Simulation summary

r2SCAN predicts that PbZrO4 in I41md has a splitting of the top two valence bands of 0.40 eV.